{"compound": "Sr2YAu2", "space_group": "P4/mbm, no. 127", "system": "recoil-free γ-ray resonance absorption by gold-197", "method": "DFT (r2SCAN)", "ΔEQ(Au) [mm/s]": 0.74, "Vzz(Au) [×10²¹ V/m²]": 6.59, "EFG asymmetry (Au)": 0.58}
{"compound": "a-Se78Sb22", "method": "a learned potential", "remark": "the network and its density may be an artifact of the potential", "⟨r⟩": 2.305}